DFT results

## β-Si3N4 [P63/m], Y on Si's site
r²SCAN with HSE06 band edges results
remark: this method missed its lab check on levels
zero-phonon line (ZPL) for electron capture at q = 0: 4.65 eV
Franck–Condon relaxation energy on electron trapping by the 0 charge state: 1.78 eV
photoluminescence linewidth at 300 K for recombination of a conduction-band electron with the defect in charge state 0: 0.87 eV

## wurtzite AlN [P63mc], Hg on Al's site, charge -1, atom: N with 3 Al at 1.83 to 1.84 Å and 1 Hg at 2.22 Å, 2.2 Å from the defect
r2SCAN results
net Bader charge on N in the ground state: -2.13 e
change in N Bader charge relative to the perfect crystal: 0.27 e

## Si3N4 with an overlayer of SiO2, Si atom (bonded to 3 N at 1.79 to 2.07 Å; 3.5 Å from the defect's centre; 6.2 Å into the amorphous Si3N4 from the interface) at an N vacancy (charge -3; 4.6 Å into the amorphous Si3N4 from the interface) in a stack
HSE06 results
remark: one small model of the interface; atoms move off their sites
IAO atomic charge of silicon in the electronic ground state: 0.57 e

## (101) face of alpha-cristobalite SiO2 carrying 4.9 hydroxyls per square nanometre as single silanols, surface O atom (bonded to H and Si, and to Al of the adsorbate; donating an H bond to O; level with the adsorbate-free surface's top heavy atom) beside intact adsorbed AlF3, surface concentration Γ = 0.61 nm⁻²
r²SCAN+rVV10 results
length of the O–H bond: 0.98 angstrom
length of the O–Si bond: 1.70 angstrom
length of the O-Al bond to the adsorbed species: 1.88 angstrom
length of the hydrogen bond donated to oxygen, measured between H and the acceptor: 2.17 angstrom

## amorphous In-Ga-Zn oxide (In:Ga:Zn = 1:1:2), O atom (bonded to 2 In and 1 Ga; 3.54 Å from the defect) at interstitial H (charge -1; as a hydroxyl; nearest metals Ga at 2.4 Å, In at 2.7 Å, In at 2.8 Å, Zn at 3.0 Å and In at 3.0 Å)
HSE06 on r²SCAN geometries results
remark: such values missed their lab check; a learned potential made the glass; it may ionize in a larger cell; metals trap two of the electrons, and in HSE06 such forms are almost never as stable as charge +1; includes a lasting rearrangement of the glass
¹⁷O quadrupolar coupling constant C_Q: 4.07 MHz

## ruthenium [P63/mmc, hexagonal], impurity-diffusion jump of one rhodium atom into a neighboring ruthenium vacancy, migration path of 2.64 Å, initial-to-final site vector (0.33, 0.67, 0.5) in crystal coordinates
RPBE + a wind-force scattering model results
remark: the same calculation in r2SCAN missed its lab check; its sign is often wrong in transition metals
K (= Z*w·ρ, j ∥ jump direction, negative along the electron flow): 57 μΩ-cm

## aqueous conversion of [Zn(C2O4)(H2O)4] (octahedral, singlet, ligand bound by 2 carboxyl O) to [Zn(C2O4)(H2O)3] (trigonal bipyramidal, singlet, ligand bound by 2 carboxyl O), balanced by liquid water; ligand, in any protonation state: oxalate
PBE0-D3(BJ)/SMD//B3LYP-D4 with no outer waters results
remark: not checked against measurements
standard Gibbs free energy change at 25 °C: -2.2 kJ mol⁻¹

## Ge monolayer on Si(001)-(2×1), bare except at the reaction site, reaction Ge2H5* → GeH2* + GeH3* (decomposition of an adsorbed fragment; the group's GeH3 moves to a surface Ge atom that is three or more bonds from its site, and its Ge atom bonds to a surface Ge atom that is bonded to its site) at the two atoms of one dimer (Ge-Ge2H5 and Ge-H), slab model with a 2.36 nm² lateral cell
r²SCAN+rVV10 results
remark: this method missed its lab check on barriers; a lower path may exist; other bonds change too
forward reaction barrier, Ea,fwd: 2.31 eV
reverse barrier from an intermediate: 3.05 eV

## H2O2/fluorinated rutile-TiO2(110) (F_t 5.2 nm⁻², F_br 5.2 nm⁻²), molecular adsorbate, areal density 0.87 nm⁻²
r²SCAN+rVV10 results
remark: the surface is metastable, as it has a lower form
shortest interfacial O-Ti bond, adsorbate O to substrate Ti: 2.32 angstrom
length of the shortest O-H···F H-bond, measured from the adsorbate H atom to the acceptor: 1.70 angstrom
largest O-O bond length change, adsorbed minus free molecule: -0.027 angstrom
largest-magnitude change in O-H bond length on adsorption (signed): 0.019 angstrom

## H interstitial in an amorphous In-Ga mixed oxide (In:Ga = 1:2 by moles of metal), total charge -1, r(H–Ga) = 1.80 Å, r(H–In) = 1.96 and 2.10 Å, r_min(H···O) = 2.40 Å
r2SCAN results
remark: a learned potential made the glass; this method's wavenumbers just missed their lab check
highest harmonic vibrational frequency of H: 1430 cm^-1
Bader atomic charge of H: -0.49 e

## titanium silicon carbide [P63/mmc, hexagonal], vacancy-mediated cobalt diffusion, Si-site substitutional–vacancy pair, vacancy also on the Si site
optB86b-vdW on r²SCAN geometries results
remark: the same calculation in r2SCAN missed its lab check; a lower path may be missing
Ea for diffusion at constant cv: 0.73 eV

## gas-phase dissociative ionization e⁻ + SiH3CH2SiH2Me → SiH3CH2SiH2⁺ (rearranged) + CH3 + 2 e⁻, parent molecule: 1,3-disilabutane
B2GP-PLYP-D3(BJ)//ωB97X-D3(BJ) results
remark: not checked against measurements
thermochemical reaction threshold ΔE(0 K): 10.31 eV

## Ru(cyclo[CCHCHCHCHCH])(chd) adsorbed on Ru/Si-terminated CsCl-type RuSi(110), chd: 1,3-cyclohexadiene
optB88-vdW//rev-vdW-DF2 results
remark: the same calculation in rev-vdW-DF2 missed its lab check
energy of formation from Ru(s), CH4(g) and H2(g): 11.75 eV

## SiO* + * → O* + Si* on Al/Rh-terminated RhAl(110), with * a surface site
harmonic transition-state theory on RPBE//rev-vdW-DF2 results
log10(k1/s⁻¹), forward step, T = 200 °C: 4.6
log10(k1/s⁻¹), forward step, T = 300 °C: 6.0
log10(k1/s⁻¹), forward step, T = 400 °C: 7.1
log10 of the site-normalized backward rate constant in s⁻¹ at unit coverages, 300 °C: 10.6
base-10 logarithm of the reactive sticking coefficient at 300 °C: 0.0

## monoclinic zirconia, Si(Zr)-Ti(Zr), charge 0, C1 symmetry, local vibrational mode: the 3rd highest of 3
RPBE at r²SCAN's lattice results
remark: its lab check passed, but had no case like this; the structure may be metastable in r2SCAN; may lie within the host's longitudinal optical band
harmonic vibrational wavenumber: 816 cm^-1

## titanium [P63/mmc, hexagonal], T2-type planar fault (I3) lying on (0001)
r2SCAN results
remark: not checked against measurements
fault energy per unit area: 383 mJ/m²
unrelaxed fault energy: 395 mJ/m²